Calculated properties

We ran binary-encounter-Bethe (BEB) theory on G0W0 levels//ωB97X-D3(BJ) on gaseous SnCl3I (name: trichloroiodotin) (remark: not checked against measurements) and found that its electron-impact total ionization cross section (TICS) at 100 eV is 17.3 Å², its electron-impact total ionization cross section (TICS) at 200 eV is 12.9 Å², its electron-impact total ionization cross section (TICS) at 500 eV is 7.23 Å² and its electron-impact total ionization cross section (TICS) at 1000 eV is 4.29 Å². We ran DFT (r2SCAN) on Ag-for-Al substitution at the (211) twin boundary in θ-CuAl2 (substituting for Al 1.1 Å from the boundary plane, one solute atom per 0.74 nm²) (remark: not checked against measurements) and found that its segregation energy from substitutional solution in the CuAl2 bulk (negative when the solute is bound) is -0.37 eV. When AlH(CH3)2(ad) → Al(CH3)2(ad) + H(ad) on Al/Rh-terminated RhAl(110) precovered with 15.8 × 10¹⁴ Rh atoms/cm² (1.01 nm² cell) is calculated with RPBE//rev-vdW-DF2 (remark: an adsorbed state may be short-lived; the top lies below the separated reactants or products), the reverse activation barrier from the separately adsorbed products is -0.09 eV. When an O atom (neighbours Zn at 1.87 Å (which has 3 O), Zn at 2.02 Å (4 O), Zn at 2.08 Å (4 O), In at 2.26 Å (5 O); 1.49 Å from the defect) at an O vacancy (charge +2; the missing O was bonded to 1 In and 3 Zn; nearest metals Zn at 2.1 Å, Zn at 2.1 Å, In at 2.5 Å, Zn at 2.8 Å and In at 3.3 Å) in a-In-Zn-O (cation ratio In:Zn = 1:3) (1 eV broadening, energy scale calibrated to ZnO's measured peak) is calculated with r²SCAN with half a core hole (remark: not checked against measurements; a learned potential made the glass), the peak absorption cross section at the oxygen K edge (1st peak out of 4) is 1.42 Mb, the absolute height of the 2nd of 4 peaks in the oxygen K-edge absorption spectrum is 0.98 Mb, the oxygen K-edge X-ray absorption cross section at peak 3 of 4 is 0.53 Mb and the maximum cross-section of the 4th of 4 peaks in the O K-edge absorption spectrum is 0.60 Mb. When F in-diffusion at Si/Ti-terminated TiSi(210) (axes b < c < a, the most weakly bound atom of an adsorbed layer of 10.3 F atoms/nm² (10 per cell), with the others left on the surface, from its most stable site on the surface to that up to 2.15 Å deep) is calculated with BEEF-vdW + harmonic transition-state theory on rescaled rev-vdW-DF2 geometries and vibrations (remark: not checked against measurements; metastable, as a structure with a displaced host atom lies lower), the log₁₀(k/s⁻¹) at 200 °C is -13.5, the log₁₀(k/s⁻¹) at 300 °C is -9.0 and the log₁₀(k/s⁻¹) at 400 °C is -5.8. When Si–O scission by 2 HF(aq) in the Si(OSiH3)2(OH)-OH cluster representing SiO2 (3 further explicit waters, etchant at 1 mol/L, its parts already together, associative path) is calculated with ωB97M-V/C-PCM//B3LYP-D4 (remark: this method missed its lab check; in ωB97M-V/SMD it lies below a neighboring minimum, so is no barrier from that side), the ΔG(separated reactants → TS2) at 25 °C (H transfer) is 51.6 kJ/mol. We ran r²SCAN with a full core hole on an O atom (neighbours Zn at 2.00 Å (which has 4 O), Zn at 2.02 Å (4 O), Zn at 2.07 Å (4 O), In at 2.12 Å (4 O); 2.32 Å from the defect) at an O vacancy (charge +2; the missing O was bonded to 2 In and 1 Zn; nearest metals Zn at 2.1 Å, In at 2.4 Å, In at 2.8 Å, Zn at 3.1 Å and Zn at 3.1 Å) in amorphous 2:1:3 indium-gallium-zinc oxide (1 eV broadening, energy scale calibrated to ZnO's measured peak) (remark: such values missed their lab check; a learned potential made the glass; includes a lasting rearrangement of the glass) and found that its E_onset (O K-edge, σ = 0.25 Mb) is 531.93 eV, its normalized first moment of the O K-edge XAS spectrum over 528–548 eV is 538.09 eV, its O K-edge NEXAFS peak position (1st of 2) is 535.1 eV and its E_peak (O K-edge XAS, 2nd of 2 peaks) is 537.3 eV. When the 24 Zn atoms in amorphous In-Zn oxide (In:Zn = 2:1) (defect-free, quenched sample 3) is calculated with HSE06 on r²SCAN geometries (remark: such values missed their lab check; a learned potential made the glass), the all-site mean magnitude of C_Q (eQV_zz/h) for ⁶⁷Zn is 23.4 MHz, the mean zinc-67 quadrupolar coupling magnitude C_Q for the 19 atoms with 4 oxygen nearest neighbours is 23.6 MHz and the mean zinc-67 quadrupolar coupling magnitude C_Q for the 4 atoms with 5 oxygen nearest neighbours is 15.5 MHz. We ran PBEsol on r²SCAN geometries on an extra Y atom in OSG (SiCOH) with a CH3:Si ratio of 1:3 (charge +1, Fermi level at mid-gap, mean over cells' lowest sites) (remark: not checked against measurements; the glass is a bond-switching model) and found that its formation energy in the Y-rich limit (bulk Y reference) is -0.85 eV and its insertion energy relative to an isolated Y atom is -5.46 eV. We ran DFT (PBEsol) on N diffusion along the coincidence interface between Mo (110) and Ti (0001) (matched at 15:14 surface cells, rotated by 0.4°, Ti strained by 1.4% and -0.6%) (remark: the same calculation in r2SCAN missed its lab check; an idealized interface; metastable, as the host can rebuild around the defect; may depend on the cell's width; some host atoms leave their sites in the lowest form; the defect probably lies lower away from the interface; a lower structure of the clean boundary exists) and found that its segregation energy from the Mo lattice interior, most stable bulk site as reference (negative = stable segregation) is -3.77 eV. We ran rev-vdW-DF2 on an ordered monolayer of the thiol C18H38S (R-SH → RS* + ½ H2, R = octadecyl) on pristine Ni(111) (5.5 molecules per nm², 2 per cell) (remark: not checked against measurements) and found that its monolayer formation energy per molecule from the uncoated substrate and the vapor (negative values favorable) is -3.11 eV, its monolayer formation energy per unit area from the uncoated surface and the gas (negative if favourable) is -17.1 eV/nm² and its work function of the bare surface is 5.36 eV. We ran G0W0@ωB97X-D3(BJ)//ωB97X-D3(BJ) on gaseous VCl3I (name: trichloroiodovanadium) (remark: not checked against measurements) and found that its ionization energy of occupied level 13, counted from the highest, degenerate levels grouped is 14.0 eV, its ionization energy of occupied level 14, counted from the highest, degenerate levels grouped is 14.1 eV, its ionization energy of occupied level 15, counted from the highest, degenerate levels grouped is 21.5 eV, its ionization energy of occupied level 16, counted from the highest, degenerate levels grouped is 25.1 eV and its ionization energy of occupied level 17, counted from the highest, degenerate levels grouped is 25.5 eV. When the reaction Ti(CH3)2Cp2* → Ti(CH2)(CH3)Cp2* + H* on N/Ti-terminated TiN(100) is calculated with rev-vdW-DF2 (remark: this method missed its lab check), the forward activation barrier from the adsorbed reactant is 1.20 eV and the transition-state energy relative to the gas-phase reactant is 0.32 eV. When a surface N atom (bonded to 3 Ga, and to C of the adsorbate; level with the adsorbate-free surface's top heavy atom; one of 2 alike) beside intact adsorbed hexafluorobutadiene on GaN(10-10) (clean surface) (coverage 1.01 per nm²) is calculated with PBEsol ΔSCF on r²SCAN+rVV10 geometries (remark: its lab check passed, but had no case like this), the N 1s BE (vs. E_vac of the adsorbate-free surface, one-point calibration to experiment) is 402.82 eV and the ΔE_B(N 1s) relative to the substrate line is 0.74 eV. We ran rev-vdW-DF2 on the reaction AlCpI2* → AlCpI* + I* on Al-terminated D023-ZrAl3(110) (remark: this method puts whole depositions too far uphill) and found that its energy of reaction with all species adsorbed separately is -0.29 eV. We ran r²SCAN+rVV10//rev-vdW-DF2 on the dissociation of adsorbed H2O2 into adsorbed OOH and H on Ir(111) at an EtCp precoverage of 1.9 nm⁻² (1.61 nm² cell) (remark: the same calculation in rev-vdW-DF2 missed its lab check on clean surfaces' barriers; any barrier to entering the layer is left out) and found that its transition-state energy relative to the gas-phase reactant is -0.48 eV. We ran PBE0-D3(BJ)/SMD//B3LYP-D4 on Si(OH)3–CH3 + F⁻(aq) (Si–C cleavage, low-k OSG cluster model) (no further explicit waters, etchant at 1 mol/L, associative path) (remark: this method missed its lab check; the change with temperature is unreliable; B3LYP-D4 and ωB97M-V disagree, so the saddle may be misplaced; with so few waters the barrier may be far off) and found that its log10 of the pseudo-first-order Eyring rate constant per bond in s⁻¹ at 80 °C and 1 mol/L etchant is -4.5. We ran LAK with a full core hole on r²SCAN geometries on the O atom (of those within 4 Å) whose 1s level changes most at an O vacancy (charge +2) in amorphous 5:1:3 indium-gallium-zinc oxide (remark: such values missed their lab check; a learned potential made the glass; some sites aren't minima in HSE06; some sites include a lasting rearrangement of the glass) and found that its ΔE_onset at the O K absorption edge (same atom, with defect minus without), mean over 27 sites is -0.25 eV, its shift in the O K-edge onset energy relative to the same atom in the defect-free structure, lowest value among 27 sites is -1.02 eV, its highest value over 27 sites of the oxygen K-edge X-ray absorption onset shift, referenced to the same atom without the defect is 0.59 eV, its standard deviation (1σ) of the O K-edge absorption onset shift over 27 sites is 0.40 eV, its avg. O K-edge XAS ΔE_onset (6 sites bonded to 2 In + 2 Zn, ref. same atom without defect) is -0.41 eV and its avg. O K-edge XAS ΔE_onset (5 sites bonded to 3 In + 1 Zn, ref. same atom without defect) is -0.05 eV. When a substitutional phosphorus impurity at the silicon site paired with a silicon-site vacancy in 3C-SiC (F-43m) (3C polytype, charge 0, spin 3/2, about Cs symmetry, nucleus: Si with 4 C at 1.84 to 1.90 Å, 1.84 Å from the atom with the most spin, mean of 2 alike) is calculated with r²SCAN on HSE06 geometries, the local spin population from Voronoi analysis is 0.006 electrons. When a substitutional iridium impurity at the hafnium site in monoclinic HfO2 (P2_1/c) (charge +2, spin 3/2, about C1 symmetry, nucleus: Hf with 7 O at 2.02 to 2.40 Å, 3.39 Å from the atom with the most spin) is calculated with hybrid DFT (HSE06) (remark: hardly checked against measurements for such a metal; the ground state is unsure; the isotropic part lacks core polarization), the isotropic component of the ¹⁷⁷Hf hyperfine tensor is 5.18 MHz and the ¹⁷⁷Hf dipolar HFC A_dip (A∥ = A_iso + 2A_dip) is 0.63 MHz. We ran r²SCAN+rVV10//rev-vdW-DF2 on the reaction NiCp(NO)* → Ni(NO)* + (Cp)* on Al/Ni-terminated NiAl(110) precovered with 12.8 Al per nm² (0.94 nm² cell) (remark: the same calculation in rev-vdW-DF2 missed its lab check on clean surfaces' barriers; the surface itself rearranges) and found that its forward activation barrier from the adsorbed reactant is 0.02 eV and its transition-state energy relative to the gas-phase reactant is -3.43 eV. We ran ωB97M(2) with measured sublimation enthalpies on the reaction Mo(C6H6)2(g) → Mo(s) + C6H6(g) + 3 C2H2(g) (remark: the same calculation in ωB97M-V missed its lab check) and found that its ΔH(298 K) of reaction is 5.15 eV. When the reaction H2* + Cl* → HCl* + H* on Si-terminated MnP-type RhSi(011) (axes b < a < c) precovered with 8.8 Cl per nm² (1.58 nm² cell) is calculated with harmonic transition-state theory on rev-vdW-DF2 (remark: this method missed its lab check on clean surfaces' barriers), the log10 k_fwd (s⁻¹ per site, unit coverages) at 200 °C is 6.6, the log10 k_fwd (s⁻¹ per site, unit coverages) at 300 °C is 7.7, the log10 k_fwd (s⁻¹ per site, unit coverages) at 400 °C is 8.5 and the log10 of the reverse rate coefficient in s⁻¹ per surface site at 300 °C, for unit coverages of the reacting species is 7.7. We ran PBEsol on r²SCAN geometries on Mg migration by the vacancy mechanism in HfC (Fm-3m) (on Hf's site, paired with a vacancy of Hf) (remark: not checked against measurements) and found that its binding energy of the solute–vacancy pair (positive values mean binding) is 1.59 eV. When the gas-phase dissociation TaCl4(hfac)⁺ → TaCl3(hfac) + Cl⁺ (hfac: hexafluoroacetylacetonato) is calculated with ωB97M-V//ωB97X-D3(BJ) (remark: not checked against measurements), the ΔE of dissociation at 0 K is 6.49 eV. When the etch step (*N)(*O)2Si(OH) + H2O(g) → (*N)(*O)Si(OH)2 + *OH (H2O breaking the Si-O back bond, with a neighbouring group of the surface as the proton's relay) on amorphous Si2N2O terminated with 1.7 NH2, 3.4 OH and 3.4 NH groups per nm² (at the Si that starts bonded to O at 1.62, O at 1.63, O at 1.63 and N at 1.71 Å, whose 1.63 Å bond breaks, 1.18 nm² cell) is calculated with r²SCAN+rVV10 (remark: one patch of a glass that a learned potential made; one site of one small amorphous model; the surface is metastable, as it has a lower form), the slab valence band maximum (VBM) including surface states, relative to vacuum, before reaction is -5.75 eV and the vacuum-referenced lowest unoccupied eigenvalue of the slab prior to the step is -1.30 eV. When cleavage on the (10-11) plane of Hf (P6_3/mmc) (cut between atomic planes 2.02 Å apart) is calculated with PBEsol on rescaled r²SCAN geometries (remark: not checked against measurements; may be of another magnetic state), the relaxed work of separation W_sep in the 1×1 surface cell (both surfaces combined) is 3.91 J m-2, the unrelaxed cleavage energy (total for both faces) is 4.04 J m-2 and the critical stress σ_c for rigid cleavage, estimated at the r²SCAN peak-stress opening is 17.2 GPa. When the transition state for the gas-phase ligand-exchange reaction RuOF4 + BCl3 → RuOClF3 + BCl2F (singlet path) is calculated with ωB97X-D3(BJ), the forming B–F bond length is 1.81 Å and the Mayer bond order between the bond-forming B and F atoms is 0.38. When a substitutional nitrogen impurity at the oxygen site paired with a substitutional nitrogen impurity at the oxygen site in α-quartz GeO2 (in its lowest form at each charge) is calculated with hybrid DFT (HSE06) (remark: not checked against measurements), the relaxation volume at charge +1, Fermi level at the top of the valence band is -25.7 Å^3 and the relaxation volume of the defect with charge +1, electron chemical potential at the CBM is -16.7 Å^3. We ran r²SCAN+rVV10 on the reaction W-O + H2 → W-H + H-O of one molecule with one W-O bond in a-WO3 (at one 1.7 Å bond picked for a low product, with the attacked W bonded to 4 O, and the leaving O to 1 W) (remark: a learned potential made the glass; its cells are open ones, with large voids; reducing the cations instead may be far more favourable; the attacked bond doesn't fully break) and found that its transition-state ΔZPE with respect to the free molecule and the bare glass is 0.10 eV. We ran rev-vdW-DF2 on H in place of one Si atom 4.6 Å below the Si/Ti-terminated C54-TiSi2(131) surface (axes a < b < c, H sits at the side of the vacancy, whose formation is included) and found that its signed vertical distance of H above the clean slab's top atoms is -4.85 Å, its H off-centering distance is 1.09 Å, its distance between H and the closest Ti atom is 1.89 Å, its distance between H and the closest Si atom is 2.14 Å, its Bader charge on H is -0.45 e and its maximum host-atom displacement is 0.17 Å. We ran rev-vdW-DF2 on the reaction Rh(Me-amd)(CO)2* → Rh(CO)2* + Me-amd* on Rh(111) precovered with 15.9 Zn per nm² (1.57 nm² cell, Me-amd: N,N'-dimethylacetamidinate) (remark: the saddle is mainly another motion than the bond's breaking) and found that its Rh–N distance in the transition state, breaking bond is 2.20 Å, its magnitude of the imaginary frequency at the transition state in the rigid-slab approximation is 52 cm⁻¹, its Q_ads^TS (Bader, net) is -0.47 e and its ΔZPE‡ (forward) is -0.01 eV.